## Ru in P63/mmc, solute Mo on the (0001) surface, unreconstructed, with the B step (close-packed, with a triangular microfacet), on the vicinal (01-19) surface with terraces 10.5 Å wide on average, between A and B steps in turn, one Mo per 8.1 Å of step, with Mo in place of a top-layer Ru atom at the step's foot
GGA-PBEsol results
vertical position with respect to the bulk-terminated step edge (positive upward): -2.04 Å
lateral offset from the unrelaxed step edge toward the lower terrace: 0.82 Å
d_min(Mo-Ru): 2.54 Å

## nickel in #225, atomic O adsorbate on the (111)-oriented surface, O in an fcc hollow at the {100}-microfaceted (A) step of unreconstructed (557), coordinated to 1 terrace Ni and 2 Ni at the base of the step, terrace width 12.0 Å, O spacing 7.3 Å along the step
GGA-PBEsol results
vertical position with respect to the bulk-terminated step edge (positive upward): -0.77 Å
lateral offset from the unrelaxed step edge toward the lower terrace: 2.17 Å
d_min(O-Ni): 1.83 Å

## platinum in #225, atomic O adsorbate on the (111)-oriented surface, step-bound O* with 2 edge-row and 1 foot-row Pt as bonded neighbors, 1 O* per 8.3 Å of close-packed B step (triangular microfacet), unreconstructed vicinal (332), 12.8 Å terraces
GGA-PBEsol results
vertical position with respect to the bulk-terminated step edge (positive upward): -0.06 Å
lateral offset from the unrelaxed step edge toward the lower terrace: 1.03 Å
d_min(O-Pt): 2.00 Å

## molybdenum in #229, Ag impurity on the (110) surface, (5 4 1̄) vicinal slab, no reconstruction, steps ∥ [11̄1], terraces 11.5 Å across, 1 Ag/8.1 Å of step, Ag-for-Mo substitution at the step edge
GGA-PBEsol results
vertical position with respect to the bulk-terminated step edge (positive upward): 0.10 Å
lateral offset from the unrelaxed step edge toward the lower terrace: 0.01 Å
d_min(Ag-Mo): 2.79 Å

## copper in #225, atomic H adsorbate on the (111)-oriented surface, step-bound H* with 2 edge-row and 1 foot-row Cu as bonded neighbors, 1 H* per 7.6 Å of close-packed B step (triangular microfacet), unreconstructed vicinal (332), 11.7 Å terraces
GGA-PBEsol results
vertical position with respect to the bulk-terminated step edge (positive upward): -0.25 Å
lateral offset from the unrelaxed step edge toward the lower terrace: 1.04 Å
d_min(H-Cu): 1.70 Å

## rhodium in #225, Ni impurity on the (111) surface, vicinal (332) face without reconstruction, 12.3 Å terraces separated by close-packed B ledges (triangular microfacets), one ledge-attached Ni adatom per 8.0 Å of ledge
GGA-PBEsol results
vertical position with respect to the bulk-terminated step edge (positive upward): -0.27 Å
lateral offset from the unrelaxed step edge toward the lower terrace: 2.11 Å
d_min(Ni-Rh): 2.38 Å

## Ag in Fm-3m, adsorbed atomic S on the (111) surface, unreconstructed, with the B step (close-packed, with a triangular microfacet), on the vicinal (332) surface with terraces 13.2 Å wide, one S per 8.6 Å of step, with S at the step, bonded to 2 Ag of the step's edge
GGA-PBEsol results
vertical position with respect to the bulk-terminated step edge (positive upward): 1.42 Å
lateral offset from the unrelaxed step edge toward the lower terrace: 0.81 Å
d_min(S-Ag): 2.31 Å